{"formula": "trigonal Zr3Fe3NiGe2", "sg": "P31m", "case": "Al atom occupying a Ge lattice site, 1 in 6", "xc": "HSE06", "density of states within about 0.4 eV of the Fermi level [states/eV per atom]": 0.425, "spin polarisation near the Fermi level [%]": -11.91, "net spin moment of the cell [μB]": 24.24, "largest spin moment on one atom [μB]": 3.149}
{"formula": "tetragonal CsAgCl3", "sg": "I4/mmm", "case": "neutral Cl vacancy defect (5-fold site), 40-atom cell", "xc": "r²SCAN+SOC", "density of states within about 0.4 eV of the Fermi level [states/eV per atom]": 0.238}
{"formula": "hexagonal TiCr6P4", "sg": "P-6m2", "xc": "vdW-DF", "density of states within about 0.4 eV of the Fermi level [states/eV per atom]": 1.021}
{"formula": "trigonal LiBa3Ru2O9", "sg": "P-3m1", "case": "neutral Ba vacancy defect (site 2 of 2), 30-atom cell", "xc": "r²SCAN+rVV10", "density of states within about 0.4 eV of the Fermi level [states/eV per atom]": 0.622}
{"formula": "rhombohedral Y8P3Se4S", "sg": "R-3m", "case": "Sc atom occupying an Y lattice site (next to 2 P, 1 S and 3 Se), 1 in 16", "xc": "r2SCAN", "density of states within about 0.4 eV of the Fermi level [states/eV per atom]": 0.343}
{"formula": "tetragonal Ru2CuZn9", "sg": "P4/mmm", "xc": "r²SCAN+SOC", "density of states within about 0.4 eV of the Fermi level [states/eV per atom]": 0.386}
{"formula": "monoclinic MgCu8In3", "sg": "Cm", "case": "Ge atom occupying an In lattice site (next to 12 Cu, 1 In and 3 Mg), 1 in 9", "xc": "optB88-vdW", "density of states within about 0.4 eV of the Fermi level [states/eV per atom]": 0.327}
{"formula": "tetragonal HfFe2Al", "sg": "P4/mmm", "case": "Zr atom occupying a Hf lattice site, 25% Zr", "xc": "PBEsol+SOC", "density of states within about 0.4 eV of the Fermi level [states/eV per atom]": 1.065, "net spin moment of the cell [μB]": 2.66, "largest spin moment on one atom [μB]": 0.398, "largest orbital moment on one atom, in size [μB]": 0.028}
{"formula": "monoclinic Y4AlSe2", "sg": "P21/m", "case": "neutral Y vacancy defect (next to 2 Al and 2 Se), 28-atom cell", "xc": "HSE06", "density of states within about 0.4 eV of the Fermi level [states/eV per atom]": 0.550}
{"formula": "cubic ZrNiCuAl", "sg": "F-43m", "case": "Fe atom occupying a Cu lattice site, 1 in 8", "xc": "HISS", "density of states within about 0.4 eV of the Fermi level [states/eV per atom]": 0.247, "spin polarisation near the Fermi level [%]": -15.17}
{"formula": "tetragonal IrRh2Zn", "sg": "I-4m2", "case": "neutral Rh vacancy defect (site 2 of 2), 32-atom cell", "xc": "r2SCAN", "density of states within about 0.4 eV of the Fermi level [states/eV per atom]": 0.862}
{"formula": "orthorhombic La2NiO4", "sg": "Cmce", "case": "P atom occupying an O lattice site (next to 2 Ni), 12.5% P", "xc": "HSE06", "remark": "doubtful: it relaxed to a cell whose proportions differ from the given one's by over 8%", "density of states within about 0.4 eV of the Fermi level [states/eV per atom]": 0.052, "spin polarisation near the Fermi level [%]": -20.61, "net spin moment of the cell [μB]": 4, "largest spin moment on one atom [μB]": 1.615}
{"formula": "hexagonal V2WB6", "sg": "P6/mmm", "xc": "SCAN", "density of states within about 0.4 eV of the Fermi level [states/eV per atom]": 0.404}
{"formula": "rhombohedral nickel selenide", "sg": "R-3m", "case": "Cu atom occupying a Ni lattice site, 1 in 14", "xc": "LDA", "density of states within about 0.4 eV of the Fermi level [states/eV per atom]": 0.775}
{"formula": "orthorhombic BaAg2", "sg": "Cmmm", "xc": "PBEsol", "remark": "doubtful", "density of states within about 0.4 eV of the Fermi level [states/eV per atom]": 0.403}
{"formula": "tetragonal MoFeRh14", "sg": "P4/mmm", "case": "neutral Fe-on-Rh antisite defect (site 4 of 5), 32-atom cell", "xc": "r2SCAN", "remark": "doubtful", "density of states within about 0.4 eV of the Fermi level [states/eV per atom]": 1.109, "spin polarisation near the Fermi level [%]": 1.02, "net spin moment of the cell [μB]": 9.51, "largest spin moment on one atom [μB]": 3.396}
{"formula": "monoclinic In3GaP2Sb2", "sg": "Pm", "xc": "r²SCAN+D3(BJ)+SOC", "density of states within about 0.4 eV of the Fermi level [states/eV per atom]": 0.076}
{"formula": "LaYSbBi", "sg": "R3m", "case": "As substituting for Sb, 1 in 7", "xc": "PBEsol", "density of states within about 0.4 eV of the Fermi level [states/eV per atom]": 0.204}
{"formula": "trigonal Ba2LaFe3O9", "sg": "P-3m1", "case": "neutral La-on-Ba antisite defect, 45-atom cell", "xc": "r2SCAN", "density of states within about 0.4 eV of the Fermi level [states/eV per atom]": 0.202, "spin polarisation near the Fermi level [%]": -2.84, "net spin moment of the cell [μB]": 38.65, "largest spin moment on one atom [μB]": 3.664}
{"formula": "orthorhombic NbV4B6", "sg": "Cmmm", "case": "Ta atom occupying a vanadium lattice site (site 2 of 2), 1 in 16", "xc": "HSE06", "density of states within about 0.4 eV of the Fermi level [states/eV per atom]": 0.267}
{"formula": "CoPt3Ni4", "sg": "Cm", "case": "Pb substituting for Pt (site 3 of 3), 1 in 12", "xc": "r2SCAN", "density of states within about 0.4 eV of the Fermi level [states/eV per atom]": 0.945, "spin polarisation near the Fermi level [%]": -64.36, "net spin moment of the cell [μB]": 23.18, "largest spin moment on one atom [μB]": 2.124}
{"formula": "hexagonal HfMoNi6", "sg": "P-6m2", "case": "Co atom occupying a Ni lattice site (site 1 of 2), 1 in 18", "xc": "PBEsol", "density of states within about 0.4 eV of the Fermi level [states/eV per atom]": 0.745}
{"formula": "monoclinic PdTe5", "sg": "P2/m", "case": "Mn atom occupying a Pd lattice site, 1 in 4", "xc": "HSE06", "density of states within about 0.4 eV of the Fermi level [states/eV per atom]": 0.322, "spin polarisation near the Fermi level [%]": 15.10, "net spin moment of the cell [μB]": 3.864, "largest spin moment on one atom [μB]": 4.376}
{"formula": "rhombohedral Ir4Ni", "sg": "R-3m", "case": "Ag atom occupying a Ni lattice site, 1 in 7", "xc": "r2SCAN", "density of states within about 0.4 eV of the Fermi level [states/eV per atom]": 1.052}
{"formula": "tetragonal RhNiSi2", "sg": "P4mm", "xc": "PBEsol", "density of states within about 0.4 eV of the Fermi level [states/eV per atom]": 0.388}
{"formula": "orthorhombic Sc6Ru5Fe", "sg": "Immm", "case": "neutral Sc-on-Ru antisite defect (site 2 of 3), 24-atom cell", "xc": "HISS", "density of states within about 0.4 eV of the Fermi level [states/eV per atom]": 0.422, "spin polarisation near the Fermi level [%]": -4.57, "net spin moment of the cell [μB]": 2.924, "largest spin moment on one atom [μB]": 2.575}
{"formula": "trigonal Pt5SSe9", "sg": "P3m1", "case": "neutral Se vacancy defect (site 7 of 9), 45-atom cell", "xc": "rVV10", "density of states within about 0.4 eV of the Fermi level [states/eV per atom]": 0.309}
{"formula": "tetragonal Ba2Ag4SnGe3", "sg": "P-4m2", "case": "neutral Ag vacancy defect (site 2 of 3), 40-atom cell", "xc": "PBEsol", "density of states within about 0.4 eV of the Fermi level [states/eV per atom]": 0.509}
{"formula": "In5AlN5As", "sg": "P1", "case": "neutral In vacancy (site 1 of 5), 24-atom cell", "xc": "r2SCAN", "remark": "doubtful: a missing or small moment may come from starting with too little spin, or none", "density of states within about 0.4 eV of the Fermi level [states/eV per atom]": 0.228}
{"formula": "orthorhombic Fe5IrCo8", "sg": "Amm2", "xc": "r2SCAN", "density of states within about 0.4 eV of the Fermi level [states/eV per atom]": 0.722, "spin polarisation near the Fermi level [%]": -59.11, "largest spin moment on one atom [μB]": 3.052, "energy of mixing from Ir3Co4 and Fe3Co4 in the I4/mmm structure [meV/atom]": -31.59}
{"formula": "rhombohedral Ca3CoRhO6", "sg": "R-3c", "case": "Sb atom occupying a Rh lattice site, 1 in 4", "xc": "optPBE-vdW", "remark": "doubtful: the run may have ended in a false, metastable or unconverged electronic or spin state", "density of states within about 0.4 eV of the Fermi level [states/eV per atom]": 0.396, "spin polarisation near the Fermi level [%]": -75.31}
{"formula": "InAlAs2", "sg": "Amm2", "case": "Pb substituting for In (8-fold site), 1 in 12", "xc": "PBEsol", "density of states within about 0.4 eV of the Fermi level [states/eV per atom]": 0.335}